Calculated properties

According to r²SCAN+rVV10, one H2O molecule in amorphous TiO2 (at one cell's bottleneck, centred 1.88 Å from the nearest atom of the undisturbed glass, closest contact H to O 1.32 Å, at the transition state) (remark: a learned potential made the glass; for the intact gas, which may also react with the glass; the gas reacts beyond the saddle; a lower path may be missing) has a harmonic wavenumber of the guest with the glass held still (highest mode) of 3490 cm-1, a harmonic wavenumber of the guest with the glass held still (2nd highest mode) of 2260 cm-1, a harmonic wavenumber of the guest with the glass held still (3rd highest mode) of 1540 cm-1, a harmonic wavenumber of the guest with the glass held still (4th highest mode) of 1060 cm-1, a harmonic wavenumber of the guest with the glass held still (5th highest mode) of 740 cm-1 and a harmonic wavenumber of the guest with the glass held still (6th highest mode) of 670 cm-1.

At the rev-vdW-DF2 level, the dissociation of adsorbed CO into C and O adatoms on Mo(110) at an initial O coverage of 10.7 nm⁻² (in-plane cell area 1.12 nm²) (remark: this method missed its lab check on clean surfaces' barriers; the layer has a lower arrangement that the search missed; the layer rearranges into a higher form than its reference, and a lower one may exist) shows an activation barrier from the adsorbed reactant of 1.06 eV, a reverse activation barrier from the separately adsorbed products of 2.54 eV and an energy of the transition state less that on the clean surface, both relative to the gas of 0.55 eV.

According to r²SCAN+rVV10, the reaction Ru(EtCp)2 → Ru(EtCp)* + EtCp* (Ru(EtCp)2 = bis(ethylcyclopentadienyl)ruthenium) on hydroxylated m-ZrO2(-111) with 4.5 bridging OH/nm² (A = 1.33 nm² per cell) has a length of the new Ru-O bond in the product of 2.15 Å and a length of the new C-Zr bond in the product of 2.72 Å.

According to DFT (r2SCAN), an N dangling bond (backed by three Al) near the interface of Al2O3 on Al0.25Ga0.75N(0001) (1.3 Å into the Al0.25Ga0.75N from interface 2, the N face, (000-1), of Al0.25Ga0.75N against Al2O3) (remark: one site in one model; the same calculation in HSE06 failed its lab check on Si and SiC) has an effective correlation energy U (charge 0) of 0.83 eV.

At the rev-vdW-DF2 level, F in place of one Al atom in the top plane of the Al/Rh-terminated RhAl(110) surface (F relaxes off the site) (remark: metastable, as the impurity lies over 1 eV lower away from the site) shows a height of F above the clean surface's top atoms of 1.26 Å, a displacement of F from the lattice site of 1.84 Å, a distance from F to the nearest Rh of 2.18 Å, a Bader charge of F of -0.65 e and a largest displacement of a host atom of 0.16 Å.

According to DFT (PBEsol), HfO2 in the polar orthorhombic phase (space group Pca2_1, No. 29) with uncompensated V_O on 1.56% of O sites ((001) film, biaxial misfit strain +2%, Hf32O63 computational cell, one domain, axis 1 longest, P defined relative to fluorite and pointing along axis 3) (remark: not checked against measurements) has an elastic constant C44 of 86 GPa, an elastic constant C55 of 76 GPa and an elastic constant C66 of 112 GPa.

At the hybrid DFT (HSE06) level, Cu on Zn's site in wurtzite ZnO (P63mc) (in its lowest form at each charge) (remark: not checked against measurements) shows a transition level above valence band (+1/0) of 0.19 eV, a pressure coefficient of the transition level's height above the valence band (+1/0) of -5 meV/GPa and a pressure coefficient of the transition level's depth below the conduction band (+1/0) of 21 meV/GPa.

At the r²SCAN+rVV10 level, polar orthorhombic (Pca21) HfO2 with N on 3.12% of the anion sites and compensating vacancies on 1.56% of the O sites ((001) film at +2% biaxial strain, Hf32O61N2 cell, single domain, axis 1 the long one and 3 along the polarization as counted from fluorite) (remark: not checked against measurements) shows an elastic constant C44 of 88 GPa, an elastic constant C55 of 77 GPa and an elastic constant C66 of 110 GPa.

According to r²SCAN+rVV10, the reaction N-AlCl2* + NH3 → N-AlCl(NH2)* + HCl (co-reactant's ligand exchange; following N-H* + AlCl3 → N-AlCl2* + HCl; the grafted Al is bonded to one N and two NH2 of the surface) on β-Si3N4(0001) with mixed NH2 (6.0 per nm²) and NH (6.0 per nm²) termination (A = 1.50 nm² per surface cell) has a length of the new Al-N bond in the product of 1.85 Å.

According to transition-state theory on ωB97M-V//r²SCAN+rVV10, isopropanol adsorbed on amorphous SiO2 surface with an OH density of 4.1 nm⁻² (10 Pa gas pressure, 1.45 nm² cell) (remark: not checked against measurements; one patch of a glass that a learned potential made; the slab has a lower form) has a log10 of the equilibrium fractional coverage by the intact molecule, ignoring reactions (250 °C) of -3.5.

At the DFT (r2SCAN) level, the Si vacancy at the undissociated screw dislocation in Si (Fd-3m) (Burgers vector 1/2⟨110⟩, line along ⟨110⟩, core structure: glide set, reconstructed with a double period, one defect per 15.4 Å of line) shows a distance of its best site from the core's centre (charge 0) of 2.8 Å and an excess Voronoi volume of its best site in the clean core (charge 0) of 4.8 %.

At the r²SCAN on r²SCAN+rVV10 geometries level, a surface Hf atom (bonded to 7 O; 1.5 Å below the adsorbate-free surface's top heavy atom) beside the adsorbed product of the step O-H* + SiMe3(NMe2) → O-SiMe3* + HNMe2 on (-111)-oriented monoclinic HfO2 after surface hydroxylation (2.3 × 10¹⁴ terminal and 2.3 × 10¹⁴ bridging OH groups/cm²) (coverage = 0.76/nm2) (remark: the product may have lower forms) shows a Bader charge of Hf (ground state) of 2.68 e and a Bader charge of Hf (with the core hole, counting its charge) of 2.82 e.

According to r²SCAN+rVV10, a (001)-oriented SrVO3/P4mm-PbTiO3/SrVO3 heterostructure with VO2-terminated electrodes under short-circuit boundary conditions (PbO-terminated film of 17 cation planes, cubic perovskite SrVO3 electrodes coherently strained to the film, sharp interfaces, monodomain) (remark: the same calculation in HSE06 missed its lab check; carriers spilled into the film in r2SCAN+rVV10, so barriers and fields reflect a pinned band edge, not the interface) has an electron barrier (interface that the polarization points away from) of 0.72 eV, an electron barrier (interface that the polarization points toward) of -0.43 eV, a hole barrier (interface that the polarization points away from) of 1.28 eV and a hole barrier (interface that the polarization points toward) of 2.42 eV.

According to PBEsol + Boltzmann transport with a constant mean free path, beta-CuSe (r2SCAN-relaxed structure, a < b < c) (remark: not checked against measurements) has a transverse orbital magnetoresistance Δρ/ρ (averaged over three axes, with field times mean free path at 100 T nm) of 0.92 %, a transverse orbital magnetoresistance Δρ/ρ (averaged over three axes, with field times mean free path at 1000 T nm) of 31 %, a longitudinal orbital magnetoresistance Δρ/ρ (averaged over three axes, with field times mean free path at 100 T nm) of 0.48 % and a longitudinal orbital magnetoresistance Δρ/ρ (averaged over three axes, with field times mean free path at 1000 T nm) of 6.6 %.

According to r²SCAN-D4//ωB97X-D3(BJ), the gas-phase dissociation SiCpF2 → SiF2 + Cp (remark: not checked against measurements) has a bond dissociation energy at 0 K of 1.20 eV.

According to PW6B95-D3(BJ)//ωB97X-D3(BJ), gas-phase N2H4 activation by Ru(CO)3 through oxidative addition to yield Ru(NH2)2(CO)3 (remark: the same calculation in ωB97M-V missed its lab check on activation energies; spin-contaminated; a lower saddle may exist) has an activation enthalpy at 298 K (from separated reactants, singlet path) of -8.7 kJ/mol.

At the RPBE//rev-vdW-DF2 level, the reaction cyclo[CH2CH2CH2CH2CH2]* → cyclo[CH2CH2CH2CH2CH]* + H* on Si-terminated ZrSi2(021) (axes c < a < b) (remark: the barrier may be too low, as DFT didn't follow the whole path) shows an energy of the transition state relative to the gas-phase reactant of 1.70 eV.

At the binary-encounter-Bethe (BEB) theory on Hartree-Fock orbitals with an ωB97M-V threshold level, gaseous WF3Cl2 (name: dichlorotrifluorotungsten) (remark: not checked against measurements; Hartree-Fock's electronic state may differ from DFT's) shows a total electron-impact ionization cross section at 10 eV of 0.0338 Å², a total electron-impact ionization cross section at 12 eV of 0.156 Å², a total electron-impact ionization cross section at 15 eV of 0.671 Å², a total electron-impact ionization cross section at 20 eV of 2.62 Å², a total electron-impact ionization cross section at 30 eV of 6.42 Å² and a total electron-impact ionization cross section at 50 eV of 10.1 Å².

According to r²SCAN-D4//ωB97X-D3(BJ), gas-phase SiH4 activation by RhCl(CO) through oxidative addition to yield RhH(SiH3)Cl(CO) (remark: the same calculation in ωB97M-V missed its lab check on transition metals' reaction enthalpies) has a reaction enthalpy at 298 K of -206.6 kJ/mol.

According to r²SCAN+rVV10, wurtzite-type Al0.75Sc0.25N with gallium substituted on 8.33% of the cation sites ((0001) film, -1% biaxial strain, one Al32Sc12Ga4N48 SQS) has a volume per cation site of 22.38 Å³, a c/a ratio of 1.590, a mean internal parameter u of 0.3851 and a mean in-plane stress (positive if tensile) of -3.6 GPa.

At the HSE06 ΔSCF on r²SCAN geometries level, a Ga atom (neighbours O at 1.88, 1.91, 1.91, 1.93 and 1.94 Å; nearest metal Ga at 2.92 Å) in amorphous indium gallium oxide with an atomic In:Ga ratio of 1:1 (pristine structure from quench run 3) (remark: not checked against measurements; a learned potential made the glass) shows a core-level Ga 2p binding-energy shift (relative to its element's mean in the defect-free film) of -0.04 eV.

According to PBEsol with a finer k-mesh on r²SCAN+rVV10 geometries, a shorted capacitor of polar (Pca21) HfO2 (001) between Ti-ended TiN(111) electrodes (6 cation planes thick, rock-salt TiN strained to fit the film, abrupt single-domain model, polarization counted from cubic fluorite) (remark: the same calculation in HSE06 missed its lab check; the film is so thin that its interfaces distort its middle) has an electron barrier (interface that the polarization points away from) of 0.94 eV, an electron barrier (interface that the polarization points toward) of 1.04 eV, a hole barrier (interface that the polarization points away from) of 3.42 eV and a hole barrier (interface that the polarization points toward) of 3.33 eV.

At the ωB97M-V//ωB97X-D3(BJ) level, the Cl⁻ + CoCl(NH3) dissociation channel of the weakly bound gas-phase adduct CoCl2(NH3)⁻ (remark: not checked against measurements) shows a dissociation energy at 0 K of 1.70 eV.

According to DFT (r2SCAN), an In atom (bonded to 5 O and 1 H; to 6 O without the defect; 1.81 Å from the defect) at interstitial H (charge -1; as H on metal; nearest metals Zn at 1.8 Å, In at 1.8 Å, In at 2.8 Å, Ga at 2.9 Å and In at 3.0 Å) in amorphous phase of In-Ga-Zn-O with 4:1:1 cation stoichiometry (remark: not checked against measurements; a learned potential made the glass; usually not the lowest form at this charge; without the cell's charged background, about 0.2 eV higher per unit of positive charge; with the core hole its sign may differ) has an initial-state In 1s binding-energy shift (relative to its element's mean in the defect-free film) of -0.01 eV and an initial-state In 1s binding-energy shift (relative to the same atom without the defect) of -0.30 eV.

At the ωB97M-V//PBE0-D3(BJ) level, the gas-phase reaction GeMe3(NHEt) → GeHMe3 + HN=CHMe (remark: not checked against measurements) shows a reaction enthalpy at 298 K of 97.4 kJ/mol, a Gibbs energy of reaction at 298 K and 1 bar of 51 kJ/mol, a Gibbs energy of reaction at 500 K and 1 bar of 18 kJ/mol and a Gibbs energy of reaction at 700 K and 1 bar of -15 kJ/mol.

According to ωB97M-V//ωB97X-D3(BJ), the product complex of the gas-phase abstraction Rh(acac)(cod) + OH → Rh(cyclo[CH2CH2CHCHCH2CHCHCH])(acac) + H2O (doublet; acac: acetylacetonate, cod: 1,5-cyclooctadiene) (remark: not checked against measurements) has an enthalpy at 298 K relative to the separated reactants of -146.6 kJ/mol.

According to PBE0-D3(BJ)//ωB97X-D3(BJ), gaseous MoO2Me (name: methyldioxomolybdenum) (remark: not checked against measurements) has a vertical ionization energy of 8.88 eV, an adiabatic ionization energy of 8.59 eV and a vertical electron affinity of 1.41 eV.

According to LAK on r²SCAN geometries, the 24 In atoms in amorphous In-Ga-Zn oxide (In:Ga:Zn = 2:3:1) (defect-free, quenched sample 1) (remark: such values missed their lab check, which had only other elements; a learned potential made the glass) has a mean size of the quadrupole coupling C_Q of ¹¹⁵In (over all) of 199 MHz, a mean size of the quadrupole coupling C_Q of ¹¹⁵In (over the 11 bonded to 5 O) of 195 MHz and a mean size of the quadrupole coupling C_Q of ¹¹⁵In (over the 12 bonded to 6 O) of 203 MHz.

At the scalar-relativistic ωB97M-V level, an isolated neutral O–Mg atom pair (ΔE = E_pair − ΣE_atom, lowest electronic state identified) (remark: not checked against measurements) shows an interaction energy (0.7 Å apart) of 88.51 eV, an interaction energy (0.8 Å apart) of 57.42 eV, an interaction energy (0.9 Å apart) of 38.54 eV, an interaction energy (1 Å apart) of 24.85 eV, an interaction energy (1.1 Å apart) of 14.47 eV and an interaction energy (1.2 Å apart) of 7.505 eV.

According to r²SCAN+rVV10, RP-phase Sr4Ti3O10 with 1 Zr_Ti per 2 f.u. (fully relaxed, space group C2/m, axes of the ideal Ruddlesden-Popper cell with a ≤ b) (remark: this method missed its lab check) has a soft-mode frequency along a of 82 cm-1, a soft-mode frequency along b of 83 cm-1, a soft-mode frequency along c of 126 cm-1, a soft-mode share of the ionic permittivity along a of 0.26, a soft-mode share of the ionic permittivity along b of 0.24 and a soft-mode share of the ionic permittivity along c of 0.15.

According to r²SCAN-D4/SMD//B3LYP-D4, the aqueous oxidation of the Si-C bond of Si(OSiH3)3-CH3 (a cluster model of a low-k organosilicate) by HO2⁻ (3 more waters included explicitly, 1 mol dm⁻³ etchant, oxidation proceeds stepwise) (remark: this method missed its lab check) has a Gibbs energy of the reactant complex relative to the separated reactants (25 °C) of 26.0 kJ/mol, a Gibbs energy of the first transition state relative to the separated reactants (Si-O forms, 25 °C) of 45.9 kJ/mol, a Gibbs energy of the intermediate relative to the separated reactants (adduct, 25 °C) of 20.9 kJ/mol, a Gibbs energy of the second transition state relative to the separated reactants (C-O forms, Si-C breaks and O-O breaks, 25 °C) of 60.0 kJ/mol and a Gibbs energy of the product complex relative to the separated reactants (25 °C) of -334.3 kJ/mol.

According to ωB97X-D3(BJ), gaseous IrOBr2 (name: dibromooxoiridium) has a harmonic wavenumber (mode 1 of 6 in ascending order) of 74 cm-1, a harmonic wavenumber (mode 2 of 6 in ascending order) of 115 cm-1, a harmonic wavenumber (mode 3 of 6 in ascending order) of 188 cm-1, a harmonic wavenumber (mode 4 of 6 in ascending order) of 278 cm-1, a harmonic wavenumber (mode 5 of 6 in ascending order) of 316 cm-1 and a harmonic wavenumber (mode 6 of 6 in ascending order) of 1077 cm-1.